Relaxed structures from a DFT study of interstitial O near the interface of Al2O3 on Al0.25Ga0.75N(0001)

They can include metastable forms and reference structures, such as a clean host or a free molecule. Learned potentials proposed many of the starting structures, and made any amorphous part.

A periodic cell (Al71Ga56H4N75O80, charge -1, net moment 1 μB), relaxed in HSE06:
286
Lattice="11.4785 0 0 -0.4415 11.47 0 -0.3357 -0.4538 23.5157" pbc="T T T"
N 3.483 0.891 0.021
N 5.569 3.184 0.051
N 2.521 4.003 0.125
N 10.943 4.801 0.113
N 7.835 5.499 0.077
N 0.794 10.098 0.066
N 0.347 1.687 0.204
N 8.715 2.403 0.159
N 4.704 6.296 0.207
N 6.913 8.598 0.192
N 6.526 0.167 0.324
N 1.728 7.088 0.282
N 10.034 7.85 0.324
N 3.943 9.337 0.26
N 9.105 10.925 0.328
Al 5.164 1.463 0.732
Ga 2.174 2.183 0.726
Ga 7.339 3.722 0.693
Ga 10.467 3.013 0.751
Ga 4.312 4.47 0.769
Ga 1.212 5.26 0.805
Ga 9.564 6.006 0.808
Ga 6.529 6.768 0.784
Al 3.479 7.58 0.847
Ga 2.558 10.628 0.761
Ga 10.946 11.343 0.808
Al 8.274 0.721 0.884
Ga 0.347 8.358 0.852
Ga 8.659 9.096 0.9
Al 5.658 9.839 0.87
N 5.156 1.393 2.675
N 2.138 2.167 2.701
N 10.499 2.97 2.704
N 7.382 3.726 2.69
N 4.3 4.491 2.727
N 6.507 6.798 2.738
N 3.384 7.561 2.733
N 2.537 10.666 2.722
N 8.226 0.681 2.762
N 1.223 5.303 2.757
N 9.595 6.014 2.763
N 0.378 8.307 2.793
N 8.71 9.088 2.817
N 5.646 9.889 2.754
N 10.933 11.368 2.75
Al 6.486 0.182 3.343
Al 3.428 0.928 3.337
Ga 5.622 3.193 3.322
Ga 2.533 3.975 3.344
Ga 0.347 1.696 3.351
Ga 8.718 2.476 3.356
Ga 10.932 4.747 3.38
Ga 7.815 5.502 3.362
Ga 4.736 6.284 3.355
Al 1.667 7.045 3.375
Ga 10.054 7.805 3.386
Ga 6.938 8.575 3.411
Ga 3.853 9.364 3.352
Ga 0.794 10.114 3.4
Ga 9.147 10.887 3.395
N 6.502 0.173 5.241
N 3.391 0.887 5.25
N 0.289 1.714 5.304
N 8.761 2.472 5.312
N 5.626 3.209 5.276
N 2.524 3.97 5.291
N 10.904 4.701 5.335
N 7.79 5.538 5.314
N 4.776 6.31 5.308
N 1.649 7.033 5.27
N 10.019 7.831 5.335
N 3.822 9.378 5.301
N 0.809 10.12 5.343
N 9.154 10.83 5.344
N 6.97 8.553 5.359
Ga 8.267 0.674 5.926
Ga 5.159 1.427 5.907
Ga 2.077 2.18 5.933
Al 10.483 2.951 5.945
Ga 7.392 3.728 5.929
Ga 4.301 4.501 5.891
Ga 1.2 5.251 5.942
Ga 9.582 6.019 5.928
Al 6.508 6.797 5.922
Ga 3.412 7.572 5.928
Ga 0.332 8.319 5.945
Al 8.716 9.076 5.936
Ga 5.614 9.861 5.92
Al 2.536 10.623 5.927
Ga 11.372 -0.089 5.961
N 10.475 2.893 7.85
N 4.244 4.487 7.82
N 6.507 6.792 7.807
N 8.732 9.085 7.827
N 2.552 10.594 7.825
N -0.075 -0.066 7.913
N 8.266 0.694 7.877
N 5.144 1.444 7.854
N 2.035 2.202 7.894
N 7.411 3.692 7.879
N 1.22 5.222 7.902
N 9.592 6.003 7.866
N 3.413 7.607 7.877
N 0.332 8.303 7.892
N 5.566 9.866 7.862
Al 2.536 3.954 8.448
Ga 4.733 6.275 8.449
Ga 6.482 0.184 8.505
Ga 3.381 0.912 8.505
Al 0.309 1.677 8.531
Al 8.725 2.437 8.463
Ga 5.592 3.242 8.469
Ga 10.886 4.709 8.506
Ga 7.817 5.513 8.49
Ga 1.661 7.032 8.525
Ga 10.038 7.782 8.512
Ga 6.938 8.602 8.451
Al 3.839 9.363 8.479
Ga 0.794 10.083 8.54
Ga 9.176 10.874 8.498
N 8.753 2.446 10.34
N 2.584 3.936 10.308
N 5.563 3.285 10.399
N 7.791 5.523 10.439
N 4.742 6.258 10.359
N 6.917 8.682 10.376
N 3.837 9.401 10.371
N 9.204 10.867 10.435
N 6.445 0.198 10.458
N 3.362 0.879 10.473
N 0.281 1.663 10.478
N 10.843 4.682 10.463
N 1.671 7.001 10.501
N 10.043 7.749 10.456
N 0.838 10.034 10.505
Ga 7.377 3.701 10.943
Ga 1.224 5.157 10.918
Ga 5.118 1.52 11.022
Ga 2.069 2.218 11.02
Al 10.434 2.916 11.03
Ga 6.469 6.834 11.009
Ga 3.479 7.577 10.999
Ga 8.725 9.098 10.998
Al 5.578 9.899 10.997
Ga 8.267 0.668 11.068
Al 4.312 4.566 11.123
Ga 0.324 8.242 11.149
Al 2.546 10.592 11.113
Ga -0.075 -0.19 11.174
Ga 9.523 5.998 11.18
H 8.32 0.597 12.604
O 3.35 4.754 12.633
O 7.452 3.241 12.749
O 0.896 4.966 12.737
O 6.617 7.44 12.729
O 5.32 9.942 12.735
O 4.798 2.073 12.838
O 5.389 4.91 12.823
O 3.899 7.52 12.787
O 9.082 9.001 12.822
O 10.428 2.912 12.868
O 2.59 10.805 12.905
O 1.884 2.358 12.973
O 8.998 6.153 13.018
O -0.236 10.772 12.994
O 0.226 7.91 13.055
Al 0.546 3.438 13.624
Al 8.158 7.705 13.569
Al 5.838 3.379 13.652
Al 5.296 8.315 13.705
Al 8.831 2.845 13.793
Al 3.986 6.004 13.755
Al 0.813 6.386 13.795
Al 4.166 10.777 13.838
Al 3.386 2.242 13.941
Al 10.59 9.243 13.928
Al 1.61 -0.266 14.175
O 8.743 1.277 14.643
O 2.366 6.231 14.673
O 5.589 0.423 14.815
O 4.247 3.551 14.847
O -0.392 5.585 14.757
Al 9.313 5.765 14.8
O 6.949 8.592 14.782
O 5.063 6.816 14.924
O 4.225 9.352 14.875
O 3.154 0.743 14.956
O 9.505 7.661 15.02
O 0.469 0.843 15.07
O 6.788 2.908 15.123
O 9.085 3.999 15.067
O 0.766 9.71 15.136
O 9.504 10.209 15.129
Al 10.206 0.45 15.278
O 0.783 3.397 15.376
Al 7.092 1.081 15.451
O 7.516 5.865 15.555
Al 8.029 9.541 15.847
Al 6.474 7.248 15.995
Al 7.542 4.16 16.211
Al 4.54 0.779 16.338
Al -0.148 4.786 16.357
Al 2.331 6.35 16.434
O 7.309 11.022 16.421
Al 0.553 1.969 16.559
Al 4.387 3.888 16.585
Al 4.01 9.038 16.552
O 10.337 1.28 16.804
O 2.49 8.111 16.756
Al 0.989 9.15 16.78
O 9.715 5.734 16.902
Al 9.607 7.505 16.938
O 6.17 1.335 17.045
O 7.965 8.211 17.031
O 3.836 2.29 17.129
O 0.78 6.06 17.062
O 5.293 7.963 17.231
O 5.959 4.424 17.254
O 3.305 5.137 17.292
O 10.814 8.777 17.312
O 3.952 10.681 17.294
O -0.213 3.422 17.562
O 8.509 3.707 17.695
Al 7.18 0.289 17.937
O 1.521 1.355 18.002
Al 9.628 2.388 17.966
O 1.574 9.835 18.371
Al 9.078 5.257 18.593
O 8.498 1.114 18.663
Al 3.261 2.25 18.797
O 9.732 7.173 18.927
Al 5.061 7.598 18.947
Al 10.277 9.199 18.998
Al 1.519 -0.063 19.106
Al 5.889 4.558 19.066
O 5.907 10.711 19.089
O 2.107 3.61 19.215
Al 2.928 5.238 19.237
O 8.688 10.034 19.245
Al 4.084 10.591 19.201
O -0.63 10.928 19.188
Al 0.281 3.379 19.339
O 4.653 5.935 19.323
O 3.746 8.755 19.278
O 1.715 6.591 19.423
O 3.399 0.546 19.475
O 10.568 2.069 19.497
O 4.785 3.205 19.54
O 10.64 4.857 19.526
Al 1.955 8.393 19.538
Al 9.851 0.395 19.575
O 7.527 5.129 19.597
Al -0.159 6.591 19.693
Al 7.108 9.603 19.724
O 6.486 8.017 19.818
O 0.139 8.455 19.973
O 1.58 -0.324 21.025
O 6.706 2.014 21.232
O 0.547 3.537 21.223
O 3.047 5.036 21.182
O 3.987 10.552 21.197
O 9.285 0.536 21.301
O 3.402 2.21 21.442
Al 5.214 2.864 21.418
O 5.787 4.686 21.434
O 2.054 8.62 21.36
Al 3.181 0.386 21.549
O 8.928 3.773 21.486
Al 7.581 5.049 21.53
O 10.825 6.302 21.467
O 7.223 9.678 21.499
O 8.01 6.846 21.619
O 4.816 7.569 21.61
O 10.015 9.204 21.625
Al 0.475 9.532 21.627
Al 10.589 4.479 21.703
Al 8.323 2.045 21.779
Al 2.237 3.562 21.756
Al 6.616 7.996 21.761
Al 4.461 5.821 21.851
Al 3.674 8.943 21.907
Al 9.625 7.465 22.009
Al 8.736 10.398 22.022
H 0.007 1.21 22.701
H 6.216 -0.309 22.816
H 1.358 6.656 22.779

A periodic cell (Al71Ga56H4N75O80, charge -2), relaxed in HSE06:
286
Lattice="11.4785 0 0 -0.4415 11.47 0 -0.3357 -0.4538 23.5157" pbc="T T T"
N 3.489 0.89 0.023
N 5.579 3.179 0.057
N 2.527 4.001 0.125
N 10.95 4.8 0.104
N 7.839 5.496 0.075
N 0.802 10.099 0.066
N 0.354 1.686 0.203
N 8.72 2.401 0.155
N 4.712 6.294 0.193
N 6.922 8.597 0.194
N 6.533 0.166 0.324
N 1.736 7.087 0.278
N 10.041 7.85 0.318
N 3.953 9.338 0.254
N 9.114 10.927 0.326
Al 5.171 1.462 0.733
Ga 2.182 2.181 0.727
Ga 10.473 3.013 0.745
Ga 7.343 3.719 0.692
Ga 4.321 4.468 0.762
Ga 1.218 5.259 0.799
Ga 9.571 6.006 0.801
Ga 6.533 6.767 0.779
Al 3.489 7.578 0.838
Ga 0.354 8.357 0.847
Ga 2.567 10.626 0.759
Ga 10.954 11.342 0.808
Al 8.281 0.72 0.882
Ga 8.668 9.096 0.896
Al 5.665 9.838 0.868
N 5.162 1.389 2.675
N 2.145 2.164 2.7
N 10.504 2.969 2.699
N 7.389 3.725 2.69
N 4.306 4.491 2.723
N 6.513 6.797 2.733
N 3.391 7.559 2.725
N 2.544 10.664 2.721
N 8.231 0.679 2.759
N 1.229 5.302 2.752
N 9.601 6.014 2.757
N 0.384 8.305 2.788
N 8.716 9.086 2.814
N 5.652 9.888 2.752
N 10.939 11.366 2.75
Al 6.492 0.179 3.344
Al 3.435 0.925 3.339
Ga 5.628 3.192 3.321
Ga 2.54 3.974 3.341
Ga 0.353 1.695 3.35
Ga 8.724 2.473 3.356
Ga 10.937 4.746 3.377
Ga 7.821 5.502 3.36
Ga 4.742 6.283 3.354
Al 1.674 7.044 3.371
Ga 10.061 7.804 3.386
Ga 6.944 8.574 3.411
Ga 3.859 9.361 3.354
Ga 0.802 10.111 3.4
Ga 9.152 10.884 3.396
N 6.506 0.169 5.24
N 3.397 0.883 5.249
N 0.294 1.711 5.3
N 8.766 2.468 5.31
N 5.632 3.207 5.272
N 2.529 3.967 5.285
N 10.909 4.699 5.328
N 7.795 5.54 5.309
N 4.782 6.31 5.304
N 1.655 7.031 5.264
N 10.024 7.83 5.334
N 3.828 9.375 5.301
N 0.815 10.116 5.342
N 9.156 10.826 5.343
N 6.974 8.553 5.357
Ga 8.269 0.669 5.931
Ga 5.166 1.425 5.911
Ga 2.083 2.177 5.934
Al 10.489 2.95 5.943
Ga 7.399 3.729 5.928
Ga 4.306 4.501 5.891
Ga 1.206 5.249 5.943
Ga 9.589 6.017 5.931
Al 6.513 6.797 5.926
Ga 3.415 7.57 5.934
Al 8.718 9.073 5.943
Ga 5.618 9.86 5.93
Al 2.541 10.62 5.933
Ga 11.375 -0.094 5.96
Ga 0.339 8.314 5.951
N 10.481 2.889 7.841
N 4.248 4.489 7.812
N 6.512 6.794 7.806
N 8.73 9.08 7.83
N 2.555 10.591 7.828
N -0.076 -0.074 7.905
N 8.263 0.688 7.879
N 5.15 1.444 7.854
N 2.039 2.195 7.89
N 7.421 3.696 7.87
N 1.227 5.218 7.894
N 9.601 6 7.863
N 3.414 7.604 7.877
N 0.338 8.295 7.894
N 5.566 9.868 7.868
Ga 6.48 0.183 8.531
Ga 3.39 0.91 8.512
Al 0.308 1.667 8.524
Al 8.729 2.433 8.454
Ga 5.598 3.247 8.465
Al 2.543 3.952 8.453
Ga 10.898 4.706 8.515
Ga 7.825 5.52 8.495
Ga 4.738 6.275 8.458
Ga 1.666 7.021 8.543
Ga 10.041 7.78 8.52
Ga 6.934 8.602 8.477
Al 3.841 9.358 8.493
Ga 0.794 10.079 8.548
Ga 9.177 10.868 8.506
N 8.758 2.434 10.321
N 2.594 3.918 10.298
N 5.591 3.3 10.379
N 7.809 5.533 10.438
N 4.749 6.277 10.356
N 6.906 8.691 10.394
N 3.83 9.396 10.376
N 9.202 10.861 10.436
N 6.433 0.21 10.49
N 3.369 0.882 10.482
N 0.268 1.642 10.464
N 10.854 4.671 10.459
N 1.677 6.988 10.512
N 10.044 7.75 10.459
N 0.832 10.029 10.501
Ga 7.4 3.71 10.923
Ga 5.111 1.56 11.043
Ga 2.044 2.207 10.978
Al 10.433 2.906 11.01
Ga 1.266 5.136 10.976
Ga 3.481 7.576 11.026
Ga 8.716 9.093 11.01
Ga 8.268 0.666 11.078
Ga 6.469 6.812 11.063
Al 5.555 9.905 11.054
Al 2.541 10.589 11.121
Ga -0.08 -0.208 11.202
Al 4.408 4.614 11.199
Ga 9.543 5.997 11.189
Ga 0.327 8.235 11.156
H 8.357 0.579 12.612
O 3.232 4.765 12.592
O 7.537 3.194 12.717
O 0.724 4.991 12.749
O 5.573 4.986 12.713
O 6.624 7.519 12.735
O 4.765 2.333 12.816
O 3.914 7.457 12.801
O 9.088 9.017 12.83
O 5.222 9.963 12.774
O 1.848 2.461 12.946
O 10.412 2.863 12.852
O 2.525 10.776 12.883
O 8.988 6.175 13.022
O 0.219 7.909 13.042
O -0.258 10.78 13.018
Al 3.356 3.223 13.442
Al 0.466 3.448 13.616
Al 5.988 3.51 13.583
Al 8.152 7.741 13.588
Al 5.265 8.328 13.72
Al 8.864 2.828 13.804
Al 4.084 5.901 13.758
Al 0.814 6.403 13.809
Al 10.591 9.246 13.951
Al 4.011 10.786 13.962
Al 1.207 11.136 14.24
O 8.728 1.293 14.681
O 2.364 6.218 14.676
O 5.554 0.49 14.765
O 4.242 3.993 14.795
O -0.396 5.664 14.82
Al 9.312 5.79 14.79
O 6.954 8.605 14.808
O 5.097 6.807 14.922
O 4.258 9.307 14.919
O 9.487 7.678 15.033
O 0.497 0.834 15.079
O 6.749 2.969 15.12
O 9.095 4.015 15.056
O 0.655 9.611 15.119
O 9.476 10.223 15.148
O 3.161 0.141 15.174
Al 10.218 0.454 15.273
Al 7.039 1.108 15.444
O 0.731 3.42 15.361
O 7.538 5.883 15.576
Al 8.003 9.57 15.87
Al 6.468 7.257 15.996
Al 7.549 4.183 16.22
Al 4.482 0.718 16.293
Al -0.155 4.81 16.378
Al 2.333 6.354 16.429
O 7.26 11.04 16.427
Al 0.562 1.979 16.538
Al 4.406 3.96 16.558
Al 4.017 9.037 16.59
O 10.354 1.287 16.799
O 2.485 8.114 16.772
Al 0.98 9.141 16.773
O 9.719 5.753 16.945
Al 9.591 7.523 16.936
O 6.126 1.355 17.041
O 3.805 2.333 16.992
O 0.808 6.036 17.118
O 7.966 8.245 17.066
O 5.973 4.454 17.267
O 3.324 5.172 17.326
O 5.292 7.937 17.255
O 10.817 8.763 17.338
O 4.043 10.652 17.368
O -0.208 3.426 17.566
O 8.517 3.713 17.697
Al 7.147 0.32 17.936
O 1.547 1.372 17.989
Al 9.635 2.391 17.958
O 1.582 9.839 18.362
O 8.501 1.115 18.647
Al 9.082 5.267 18.612
Al 3.239 2.247 18.69
O 9.734 7.181 18.977
Al 5.069 7.596 18.968
Al 10.289 9.199 19.012
Al 1.538 -0.058 19.095
Al 5.89 4.557 19.071
O 5.938 10.749 19.143
O 2.114 3.609 19.199
Al 2.929 5.242 19.229
Al 4.116 10.605 19.22
O -0.615 10.938 19.178
Al 0.29 3.378 19.334
O 3.761 8.758 19.316
O 8.711 10.042 19.273
O 4.662 5.936 19.368
O 3.408 0.565 19.457
O 10.572 2.069 19.492
O 4.781 3.194 19.504
O 10.645 4.853 19.549
O 1.727 6.6 19.452
Al 1.968 8.403 19.537
Al 9.855 0.396 19.563
O 7.53 5.127 19.608
Al -0.144 6.596 19.698
Al 7.125 9.614 19.728
O 6.5 8.027 19.827
O 0.157 8.468 19.983
O 1.592 -0.317 21.021
O 6.711 2.012 21.224
O 0.559 3.526 21.221
O 3.049 5.028 21.183
O 3.996 10.569 21.204
O 9.293 0.541 21.297
Al 5.212 2.855 21.387
O 5.79 4.668 21.429
O 2.065 8.63 21.367
Al 3.188 0.397 21.547
O 3.422 2.212 21.462
O 8.933 3.77 21.486
Al 7.585 5.043 21.532
O 10.846 6.305 21.476
O 7.237 9.678 21.509
O 8.017 6.841 21.624
O 4.83 7.571 21.617
O 10.028 9.207 21.63
Al 0.488 9.537 21.625
Al 10.6 4.478 21.686
Al 8.327 2.044 21.773
Al 2.248 3.554 21.755
Al 4.469 5.818 21.829
Al 6.629 7.998 21.762
Al 3.688 8.948 21.898
Al 9.635 7.465 21.999
Al 8.749 10.402 22.018
H 0.015 1.209 22.699
H 6.222 -0.31 22.816
H 1.363 6.655 22.775

A periodic cell (Al71Ga56H4N75O80, charge -2), relaxed in HSE06:
286
Lattice="11.4785 0 0 -0.4415 11.47 0 -0.3357 -0.4538 23.5157" pbc="T T T"
N 3.487 0.886 0.017
N 5.573 3.178 0.05
N 2.524 3.998 0.121
N 10.946 4.797 0.103
N 7.838 5.493 0.076
N 0.796 10.095 0.061
N 0.351 1.683 0.199
N 8.719 2.398 0.156
N 4.707 6.293 0.202
N 6.918 8.593 0.187
N 6.532 0.163 0.32
N 1.733 7.085 0.276
N 10.037 7.845 0.314
N 3.95 9.335 0.257
N 9.106 10.919 0.32
Al 5.168 1.458 0.731
Ga 2.178 2.178 0.724
Ga 10.472 3.011 0.747
Ga 7.343 3.716 0.694
Ga 4.315 4.467 0.766
Ga 1.215 5.256 0.799
Ga 9.57 6.002 0.803
Ga 6.532 6.763 0.782
Al 3.484 7.577 0.843
Ga 0.349 8.353 0.845
Ga 2.562 10.624 0.758
Ga 10.947 11.339 0.803
Al 8.279 0.718 0.882
Ga 8.665 9.09 0.895
Al 5.665 9.835 0.867
N 5.164 1.39 2.67
N 2.145 2.163 2.695
N 10.506 2.968 2.697
N 7.39 3.724 2.687
N 4.308 4.489 2.721
N 1.23 5.301 2.749
N 6.515 6.795 2.733
N 3.391 7.559 2.726
N 5.655 9.888 2.749
N 2.543 10.664 2.716
N 10.938 11.366 2.744
N 8.233 0.68 2.758
N 9.603 6.012 2.755
N 0.384 8.304 2.785
N 8.718 9.085 2.81
Al 6.494 0.181 3.344
Al 3.436 0.925 3.336
Ga 5.63 3.192 3.323
Ga 2.541 3.973 3.341
Ga 0.353 1.694 3.351
Ga 8.726 2.474 3.359
Ga 10.94 4.745 3.38
Ga 7.825 5.499 3.363
Ga 4.744 6.282 3.355
Al 1.675 7.043 3.371
Ga 10.061 7.801 3.386
Ga 6.947 8.574 3.41
Ga 3.86 9.361 3.351
Ga 0.801 10.111 3.397
Ga 9.154 10.884 3.395
N 6.512 0.174 5.239
N 3.402 0.885 5.245
N 0.297 1.714 5.299
N 8.772 2.473 5.311
N 5.637 3.21 5.271
N 2.535 3.968 5.281
N 10.916 4.699 5.327
N 7.804 5.537 5.31
N 4.788 6.311 5.302
N 1.658 7.031 5.261
N 10.028 7.829 5.33
N 3.833 9.377 5.293
N 0.819 10.119 5.336
N 9.163 10.83 5.34
N 6.981 8.555 5.353
Ga 8.278 0.675 5.93
Ga 5.169 1.431 5.913
Ga 2.087 2.179 5.932
Ga 7.401 3.729 5.938
Ga 4.311 4.502 5.894
Ga 1.213 5.248 5.947
Ga 9.598 6.014 5.94
Al 6.523 6.796 5.921
Ga 3.42 7.571 5.93
Ga 0.343 8.317 5.945
Al 8.727 9.075 5.938
Ga 5.623 9.862 5.922
Al 2.546 10.621 5.927
Ga 11.382 -0.09 5.963
Al 10.495 2.955 5.954
N 4.255 4.494 7.813
N 6.532 6.795 7.797
N 8.746 9.088 7.824
N 2.563 10.591 7.819
N -0.064 -0.067 7.91
N 8.278 0.699 7.876
N 5.155 1.453 7.854
N 2.045 2.196 7.881
N 10.49 2.897 7.853
N 7.421 3.696 7.88
N 1.243 5.218 7.89
N 9.618 5.998 7.87
N 3.423 7.609 7.868
N 0.343 8.303 7.882
N 5.577 9.87 7.858
Ga 4.752 6.282 8.447
Ga 6.492 0.191 8.508
Ga 3.392 0.91 8.505
Al 0.32 1.679 8.531
Al 8.739 2.446 8.471
Ga 5.595 3.257 8.493
Al 2.55 3.949 8.459
Ga 7.84 5.516 8.499
Ga 1.668 7.023 8.534
Ga 10.053 7.781 8.517
Ga 6.951 8.605 8.452
Al 3.85 9.36 8.488
Ga 0.808 10.079 8.543
Ga 9.187 10.877 8.5
Ga 10.928 4.714 8.554
N 8.763 2.454 10.342
N 2.62 3.874 10.295
N 4.788 6.292 10.336
N 5.566 3.312 10.414
N 7.823 5.532 10.444
N 6.935 8.7 10.372
N 3.854 9.405 10.37
N 9.213 10.873 10.435
N 6.455 0.21 10.454
N 3.377 0.863 10.467
N 0.289 1.654 10.476
N 10.896 4.681 10.486
N 1.67 7.024 10.474
N 10.052 7.754 10.458
N 0.849 10.037 10.505
Ga 7.379 3.715 10.945
Ga 5.123 1.542 11.013
Ga 2.082 2.201 11
Al 10.452 2.927 11.03
Ga 6.496 6.846 10.999
Ga 3.48 7.549 11.02
Ga 8.738 9.101 10.994
Al 5.586 9.907 10.997
Ga 8.274 0.679 11.068
Ga 1.42 5.169 11.116
Ga 0.337 8.235 11.146
Al 2.564 10.584 11.111
Ga -0.063 -0.188 11.167
Al 4.294 4.648 11.212
Ga 9.576 5.979 11.182
O 3.004 5.357 12.267
H 8.321 0.594 12.605
O 6.638 7.448 12.722
O 5.373 9.985 12.743
O 4.788 2.062 12.837
O 7.442 3.247 12.751
O 0.623 4.897 12.816
O 5.265 4.872 12.821
O 3.931 7.664 12.792
O 9.089 9.013 12.822
O 10.401 2.803 12.87
O 2.603 10.824 12.91
O 1.912 2.376 12.975
O 9.021 6.165 13.025
O -0.222 10.767 12.991
O 0.226 7.9 13.06
Al 0.506 3.338 13.635
Al 5.812 3.413 13.625
Al 3.936 6.041 13.624
Al 8.167 7.713 13.563
Al 5.323 8.334 13.703
Al 8.816 2.841 13.784
Al 0.79 6.347 13.804
Al 4.185 10.77 13.825
Al 10.596 9.249 13.916
Al 3.392 2.183 13.954
Al 1.606 -0.266 14.181
O 8.711 1.292 14.665
O 2.347 6.206 14.679
O 5.552 0.447 14.821
O 4.172 3.544 14.822
Al 9.307 5.784 14.796
O 6.936 8.586 14.788
O -0.404 5.743 14.903
O 5.038 6.808 14.879
O 4.245 9.371 14.886
O 3.111 0.728 14.995
O 0.443 0.871 15.039
O 9.44 7.689 15.039
O 6.747 2.929 15.122
O 9.088 4.013 15.052
O 0.757 9.724 15.15
O 9.501 10.217 15.123
Al 10.183 0.459 15.269
O 0.711 3.409 15.388
Al 7.062 1.096 15.45
O 7.511 5.866 15.57
Al 8.028 9.529 15.841
Al 6.423 7.223 15.959
Al 7.533 4.162 16.205
Al 4.52 0.767 16.349
Al -0.171 4.8 16.398
Al 2.311 6.323 16.433
O 7.292 11.015 16.403
Al 3.994 9.022 16.544
Al 0.528 1.972 16.558
Al 4.372 3.888 16.552
O 10.327 1.264 16.809
O 2.47 8.094 16.75
Al 0.982 9.146 16.783
Al 9.571 7.509 16.948
O 9.69 5.74 16.965
O 6.157 1.326 17.054
O 3.834 2.292 17.128
O 7.952 8.242 17.068
O 5.944 4.421 17.245
O 0.813 5.986 17.182
O 5.271 7.936 17.222
O 3.315 5.132 17.297
O 10.816 8.749 17.321
O 3.943 10.665 17.3
O -0.242 3.41 17.581
O 8.492 3.69 17.694
Al 7.178 0.27 17.924
O 1.508 1.35 17.994
Al 9.615 2.375 17.97
O 1.577 9.83 18.372
Al 9.061 5.239 18.614
O 8.49 1.095 18.662
Al 3.269 2.252 18.797
Al 5.056 7.583 18.939
O 9.729 7.192 18.976
Al 10.273 9.175 19.009
Al 1.514 -0.066 19.098
Al 5.878 4.546 19.05
O 5.907 10.691 19.08
O 2.103 3.6 19.217
Al 2.918 5.234 19.223
Al 4.083 10.583 19.195
O -0.631 10.913 19.185
Al 0.273 3.363 19.342
O 4.649 5.923 19.333
O 3.749 8.747 19.281
O 8.691 10.029 19.258
O 3.397 0.544 19.468
O 10.556 2.054 19.506
O 4.789 3.193 19.545
O 1.729 6.594 19.465
Al 1.96 8.393 19.546
Al 9.846 0.378 19.572
O 10.626 4.845 19.552
O 7.513 5.114 19.603
Al -0.149 6.584 19.688
Al 7.109 9.58 19.706
O 6.483 7.997 19.812
O 0.152 8.457 19.981
O 1.579 -0.322 21.021
O 6.706 2.005 21.236
O 0.546 3.521 21.223
O 3.047 5.023 21.183
O 3.992 10.552 21.192
O 9.28 0.527 21.3
O 3.405 2.203 21.442
Al 5.216 2.859 21.421
O 5.784 4.676 21.447
O 2.062 8.63 21.367
Al 3.182 0.382 21.544
O 8.924 3.766 21.485
Al 7.575 5.038 21.536
O 10.841 6.3 21.471
O 7.219 9.664 21.488
O 8.011 6.834 21.616
O 4.817 7.563 21.611
O 10.015 9.198 21.621
Al 0.477 9.53 21.623
Al 10.59 4.476 21.688
Al 8.325 2.037 21.776
Al 2.238 3.553 21.752
Al 4.458 5.814 21.844
Al 6.617 7.985 21.755
Al 3.683 8.943 21.906
Al 9.629 7.457 21.996
Al 8.73 10.387 22.013
H 0.011 1.207 22.695
H 6.222 -0.311 22.811
H 1.362 6.653 22.773
